Computed values

m-zirconium oxide, Ta_Zr-Si_Zr pair, charge 0, spin 1/2, about C1 symmetry, nucleus: Zr with 7 O at 2.04 to 2.28 Å, 3.47 Å from the atom with the most spin
functional: DD-PBE0 on HSE06 geometries
remark: hardly checked against measurements for such a metal; this charge is never the stable one; the isotropic part lacks core polarization
⁹¹Zr anisotropic hyperfine coupling constant b (A∥ = a + 2b): -1.28 MHz